Calculated properties

aluminum nitride, Mg_{Al}–Mg_{Al} complex, most favourable atomic arrangement for each defect charge by HSE06 (remark: not checked against measurements) → relaxation volume of the defect with charge -1, electron chemical potential at the VBM 10.0 Å^3, relaxation volume of the defect with charge -1, electron chemical potential at the CBM 3.0 Å^3, dE_f/dε_∥ ((001) biaxial strain, tension positive, charge state -1, EF = E_VBM) -380 meV/%, minimum ∂E_form/∂ε over orientations, uniaxial tension along [100] with lateral relaxation, charge state -1, Fermi level at Ev -139 meV/%, max. dE_f/dε over orientations (uniaxial stress ∥ [100], tensile ε > 0, q = -1, EF = E_VBM) -133 meV/%
hafnium oxide (space group Pca2_1, no. 29), Si_{Hf}–Ta_{Hf} complex, most favourable atomic arrangement for each defect charge by DD-r2SCAN (remark: not checked against measurements) → relaxation volume of the defect with charge -1, electron chemical potential at the VBM 2.6 Å^3, relaxation volume of the defect with charge -1, electron chemical potential at the CBM 0.7 Å^3, dE_f/dε_∥ ((001) biaxial strain, tension positive, charge state -1, EF = E_VBM) -170 meV/%, dE^f/dε under [100] uniaxial tension, charge state -1, EF = EV -61 meV/%
4H-silicon carbide, Si_{C}–Ti_{Si} complex, most favourable atomic arrangement for each defect charge by HSE06 (remark: not checked against measurements) → relaxation volume of the defect with charge -1, electron chemical potential at the VBM 19.9 Å^3, relaxation volume of the defect with charge -1, electron chemical potential at the CBM 19.6 Å^3, dE_f/dε_∥ ((001) biaxial strain, tension positive, charge state -1, EF = E_VBM) -615 meV/%, minimum ∂E_form/∂ε over orientations, uniaxial tension along [100] with lateral relaxation, charge state -1, Fermi level at Ev -249 meV/%, max. dE_f/dε over orientations (uniaxial stress ∥ [100], tensile ε > 0, q = -1, EF = E_VBM) -231 meV/%
monoclinic zirconia, Sc_{Zr}–V_{O} complex, most favourable atomic arrangement for each defect charge by r2SCAN (remark: not checked against measurements) → relaxation volume of the defect with charge -1, electron chemical potential at the VBM -0.7 Å^3, relaxation volume of the defect with charge -1, electron chemical potential at the CBM -0.8 Å^3, dE_f/dε_∥ ((001) biaxial strain, tension positive, charge state -1, EF = E_VBM) -40 meV/%, dE^f/dε under [100] uniaxial tension, charge state -1, EF = EV -40 meV/%